DFT results

Calculations on NbW2Mo (C2/m, #12) (44% unlike-species pairs, C2/m ordering) with GGA-PBEsol yield a mass per unit volume of 14.45 g/cm^3, a mean NN distance of 2.740 Å, an a-axis lattice constant of 5.492 Å, a cell length b of 8.967 Å, a unit cell dimension c of 5.510 Å and a conventional-cell β of 109.5 °.